{"compound": "wurtzite cadmium(II) selenide", "space_group": "No. 186", "system": "shear strain of +2.25% between the [11-20] and [1-100] directions", "measured": "unstrained CdSe (hexagonal, P63mc): band gap = 1.75 eV (293 K)", "method": "DFT (PBEsol)", "computed E_gap [eV]": 0.58}